Calculated properties

The (010) surface of double perovskite MgLa₂IrO₆ (8.4-Å-thick slab) was studied in DFT-r2SCAN, where its largest spin moment on one atom equals 0.507 μB.

Within DFT-r2SCAN, the (001) surface of LaTiO₃ (lanthanum titanium trioxide) (C2/m, no. 12) (5.8-Å-thick slab) is found to have a theoretical smallest direct gap of 0.468 eV. In experiments on bulk LaTiO3 (orthorhombic perovskite, Pbnm, Pnma), the band gap is 0.2 eV.

Substitutional sulfur on the tellurium site in 1T-hafnium ditelluride (P3̄m1, no. 164) (1-in-18 replacement) was studied in HSE06+D3(BJ), where its substitution energy equals -1.16 eV.

Within PET-OMat-S (machine-learned potential), Mg₂InAsN₄ (Pmn2₁, no. 31) is found to have a volume of 13.2 Å³/atom.

The (110) surface of HfTiAg2 (P4mm) (9.4 Å film) was studied in DFT-HSE06 (remark: doubtful: it includes the strain energy of another functional's geometry), where its surface energy equals 1.73 J/m2.

CaAuCu₄ (F4̄3m, no. 216) was studied in MVS, where its density of states within about 0.4 eV of the Fermi level equals 0.398 states/eV per atom.

The neutral oxygen vacancy (site 2 of 4) in α-niobium dioxide (I4₁/a, no. 88) (48-atom supercell) was studied in DFT-HSE06, where its theoretical widest gap near the Fermi level equals 0.938 eV and its theoretical gap between filled and empty levels equals 0.938 eV. As measured, undoped NbO2 (I41/a) has a band gap of 0.88 eV.

BaLa₂O₂ (I4/mmm, no. 139) was studied in MACE-MPA-0 (machine-learned potential), where its shear modulus (Hill average) equals 16.76 GPa, its Young's modulus (Hill average) equals 43.10 GPa, its elastic constant C11 equals 77.84 GPa, its elastic constant C12 equals 18.25 GPa, its elastic constant C13 equals 19.07 GPa and its elastic constant C33 equals 43.54 GPa.

Within optB88-vdW, the (001) surface of Sr₂Au (Pnnm, no. 58) (11.2-Å-thick slab) is found to have a density of states within about 0.2 eV of the Fermi level of 0.596 states/eV per atom.

A neutral Ti vacancy in Ti2Te (I4/mmm) (27-atom cell, Ti-rich) was studied in DFT-PBEsol, where its formation energy equals 1.28 eV.

The neutral nickel vacancy (site 2 of 4) in Ni₄AuAgIn₆ (P2/m, no. 10) (36-atom supercell) was studied in DFT-r2SCAN, where its density of states within about 0.4 eV of the Fermi level equals 0.451 states/eV per atom.

Within DFT-PBEsol, Al₂TeSe₄ (I4/m, no. 87) is found to have an elastic constant C33 of 89.14 GPa, an elastic constant C44 of 19.71 GPa, a Poisson's ratio (Hill average) of 0.150, a longitudinal speed of sound in a polycrystal of 3.371 km/s, a transverse speed of sound in a polycrystal of 2.163 km/s and an elastic Debye temperature of 241.6 K.